{"compound": "monoclinic HfO2", "space_group": "P21/c", "system": "F on O's site next to In on Hf's site, charge +1, spin 1/2, on the O site with 3 Hf at a mean 2.08 Å, about C1 symmetry, nucleus: O with 2 Hf at 2.14 to 2.26 Å and 1 In at 2.20 Å, with the most spin", "method": "hybrid DFT (HSE06)", "¹⁷O isotropic hyperfine coupling constant [MHz]": -47.2, "¹⁷O dipolar hyperfine coupling T (A∥ = a_iso + 2T) [MHz]": -124, "oxygen-17 quadrupole coupling constant (QCC) [MHz]": -14.1, "asymmetry of the EFG tensor": 0.17, "net unpaired spin inside the atomic Voronoi polyhedron [electrons]": 0.837, "l = 0 projected spin population in the atom's PAW sphere [electrons]": 0.012}